Computed values

Crystal; Space group; System; Theory; Remark; Result
hexagonal lanthanum oxide; P-3m1; Cr_{La}, charge 0, spin 3/2, about Cs symmetry, nucleus: Cr with 4 O at 1.86 to 1.94 Å, part of the defect and with the most spin; HSE06; not checked against measurements; "quadrupole coupling eQVzz/h of ⁵³Cr -23.0 MHz; field-gradient asymmetry η 0.48"
orthorhombic Si2N2O (disilicon dinitride oxide); Cmc2_1; Cr_{Si}, charge -2, spin 2, about C1 symmetry, nucleus: Cr with 1 O at 1.90 Å and 3 N at 1.97 to 2.10 Å, part of the defect and with the most spin; PBEsol on HSE06 geometries; "not checked against measurements; the sign means little, as η is near 1"; quadrupole coupling eQVzz/h of ⁵³Cr 14.8 MHz
cubic BN (boron nitride); F-43m; Cr_{B}, charge +1, spin 1, about Td symmetry, nucleus: Cr with 4 N at 1.77 Å, part of the defect and with the most spin; HSE06; not checked against measurements; quadrupole coupling eQVzz/h of ⁵³Cr 0.00 MHz
diamond cubic Si; Fd-3m; Zn on Si's site next to interstitial Cr, charge -1, spin 5/2, about C3v symmetry, nucleus: Cr with 1 Zn at 2.48 Å and 9 Si at 2.51 to 2.78 Å, part of the defect and with the most spin; r2SCAN on HSE06 geometries; not checked against measurements; quadrupole coupling eQVzz/h of ⁵³Cr 5.03 MHz
zinc-blende SiGe; F-43m; Cr on Si's site, an ordered alloy, charge 0, spin 1, about Td symmetry, nucleus: Cr with 4 Ge at 2.48 Å, part of the defect and with the most spin; HSE06; "not checked against measurements; may be spin-contaminated"; quadrupole coupling eQVzz/h of ⁵³Cr 0.00 MHz